## tetragonal ordered W₀.₅Mo₀.₅O₂ (P-42₁m, no. 113)
HSEsol results
computed band gap: 0.0 eV

## tetragonal Pb₃SnRu₂O₉ (P4/mmm, no. 123)
HSE06 results
computed band gap: 0.0 eV

## orthorhombic Cs₂TiPAs (Immm, no. 71)
PBE results
computed band gap: 0.0 eV

## cubic Tl₆NbAsSe₈ (P-43m, no. 215), under biaxial strain of -1% in the (001) plane
HSE06@PBE results
computed band gap: 1.4 eV

## ordered W₀.₅Mo₀.₅S₂, two-dimensional crystal
WC results
computed band gap: 1.8 eV

## orthorhombic Ge₂BiSb₃Te₈ (C222, no. 21)
HSEsol results
computed band gap: 0.0 eV

## tetragonal CrFe₃Tl₂Se₄ (P-4m2, no. 115)
rev-vdW-DF2 results
computed band gap: 0.0 eV

## SnCSi2O8 (Imm2)
LDA results
computed band gap: 2.4 eV

## monoclinic ordered AlP₀.₆₂₅As₀.₃₇₅ (Pm, no. 6), in the Ga₈P₅As₃ lattice
HSE06@PBE results
computed band gap: 2.5 eV

## CuAl2-type Mo₂B, under biaxial strain of +1% in the (001) plane
WC results
computed band gap: 0.0 eV
measured: unstrained Mo2B (I4/mcm): band gap 0 eV (a metal, no gap)

## In₅GaSe₆, two-dimensional crystal, both in-plane lattice constants changed by +2%
PBE+rVV10L results
computed band gap: 1.3 eV

## rhombohedral LaGaSc₂O₆ (R3, no. 146), in the LaGaAl₂O₆ lattice
HSE06 results
computed band gap: 6.5 eV